DFT-r2SCAN predicts that rhombohedral MgAgCl3 in R-3 (+4.5% biaxial strain in the (0001) plane, other dimensions held) has a lowest optical phonon at the zone centre (negative if imaginary) of 23.36 cm⁻¹, a mean electronic relative permittivity of 3.069 and a long-wavelength refractive index (mean over directions) of 1.752.

DFT-HSE06 predicts that rhombohedral NaLu2NbO6 in R3 has a lowest optical phonon at the zone centre (negative if imaginary) of 105.1 cm⁻¹.

PET-OMat-S (machine-learned potential) gives hexagonal SrIr3B2 in P6/mmm a lowest optical phonon at the zone centre (negative if imaginary) of 88.02 cm⁻¹.

rVV10 gives hexagonal W2C3 in P6_3/mmc a lowest optical phonon at the zone centre (negative if imaginary) of -225.1 cm⁻¹.